AgMg2AlSe4 [I-42m] by r²SCAN+rVV10 => volume 25.1 Å³ per atom
monoclinic Mo₃N₂ [C2/m] by r2SCAN => volume 11.2 Å³ per atom